DFT results

Calculations on the reaction Si-C + HCl → Si-Cl + H-C of one molecule with one Si-C bond in amorphous SiOCN with 11 at.% H (Si40O40N18C10H14 model) (at one 1.98 Å bond picked for a low product, with the attacked Si bonded to 2 O, 1 N and 1 C, and the leaving C to 2 H and 2 Si at angles of 97°, 109° and 140° to the bond, with the molecule beside it, before it reacts) with r2SCAN+rVV10 (remark: the glass is a bond-switching model) yield an interatomic distance from the attacked Si center to the leaving-group C of 1.97 angstrom, a separation between the Si under attack and the incoming molecule's Cl of 4.01 angstrom, a separation between the incoming molecule's Cl and the transferred H of 1.30 angstrom and a distance between the leaving-group carbon and the transferring hydrogen of 4.40 angstrom.